First-principles data

amorphous Ga2O3, O atom (bonded to 4 Ga; to 3 Ga without the defect; 2.73 Å from the defect) at an O vacancy (charge 0; the missing O was bonded to 3 Ga; nearest metals Ga at 2.1 Å, Ga at 2.1 Å, Ga at 2.3 Å, Ga at 3.0 Å and Ga at 3.2 Å) | HSE06 on r²SCAN geometries (remark: such values missed their lab check; a learned potential made the glass) | ¹⁷O C_Q -2.84 MHz
amorphous 2:1:1 indium-gallium-zinc oxide, O atom (bonded to 1 Ga and 2 Zn; to 2 Ga and 2 Zn without the defect; 2.58 Å from the defect) at an O vacancy (charge +2; the missing O was bonded to 1 In, 2 Ga and 1 Zn; nearest metals In at 1.9 Å, Ga at 2.2 Å, Zn at 2.2 Å, Ga at 2.3 Å and Zn at 2.9 Å) | DFT-r2SCAN (remark: such values missed their lab check; a learned potential made the glass) | ¹⁷O C_Q 2.78 MHz | EFG asymmetry parameter η 0.43
amorphous GaZnO_x (Ga/Zn = 5/1), O atom (bonded to 2 Ga and 1 Zn; 2.73 Å from the defect) at interstitial H (charge -1; as H on metal; nearest metals Zn at 1.6 Å, Ga at 1.8 Å, Ga at 2.7 Å, Ga at 2.8 Å and Ga at 2.8 Å) | DFT-r2SCAN (remark: such values missed their lab check; a learned potential made the glass; usually not the lowest form at this charge) | ¹⁷O C_Q 5.78 MHz | EFG asymmetry parameter η 0.51
amorphous InGaO_x (In/Ga = 1/5), O atom (bonded to 3 Ga at 1.83 to 2.17 Å), quenched, defect-free, sample ID 4 | HSE06 on r²SCAN geometries (remark: such values missed their lab check; a learned potential made the glass) | ¹⁷O C_Q 4.96 MHz
amorphous 1:4:1 indium-gallium-zinc oxide, O atom (bonded to 1 In and 2 Ga; 3.50 Å from the defect) at interstitial H (charge -1; as a hydroxyl; nearest metals Ga at 2.4 Å, Ga at 2.5 Å, In at 2.5 Å, Ga at 3.3 Å and Ga at 3.5 Å) | DFT-r2SCAN (remark: such values missed their lab check; a learned potential made the glass; the structure isn't a minimum in HSE06; metals trap two of the electrons, and in HSE06 such forms are almost never as stable as charge +1; includes a lasting rearrangement of the glass) | ¹⁷O C_Q 5.50 MHz | EFG asymmetry parameter η 0.22
amorphous GaZnO_x (Ga/Zn = 1/5), O atom (bonded to 1 Ga and 3 Zn; 3.79 Å from the defect) at an O vacancy holding one H (charge +1; as H on metal; the missing O was bonded to 1 Ga and 3 Zn; nearest metals Ga at 1.8 Å, Zn at 2.1 Å, Zn at 2.6 Å, Zn at 2.8 Å and Ga at 3.2 Å) | HSE06 on r²SCAN geometries (remark: such values missed their lab check; a learned potential made the glass) | ¹⁷O C_Q -3.18 MHz
amorphous GaZnO_x (Ga/Zn = 1/1), O atom (bonded to 2 Ga and 1 Zn; 3.16 Å from the defect) at an O vacancy with one H 2.2 Å away (charge -1; as H on metal; the missing O was bonded to 1 Ga and 3 Zn; the metals nearest to the vacant site are Zn at 1.5 Å, Zn at 1.9 Å, Zn at 2.1 Å, Ga at 2.3 Å and Ga at 3.4 Å) | LAK on r²SCAN geometries (remark: such values missed their lab check; a learned potential made the glass; the structure isn't a minimum in HSE06; metals trap two of the electrons) | ¹⁷O C_Q -5.01 MHz
InGaZnO$_4$ (amorphous), O atom (bonded to 1 In and 2 Ga; 2.67 Å from the defect) at an O vacancy (charge +2; the missing O was bonded to 2 In and 2 Ga; nearest metals In at 2.2 Å, Ga at 2.3 Å, Ga at 2.4 Å, In at 2.7 Å and Ga at 3.3 Å) | HSE06 on r²SCAN geometries (remark: such values missed their lab check; a learned potential made the glass) | ¹⁷O C_Q -4.86 MHz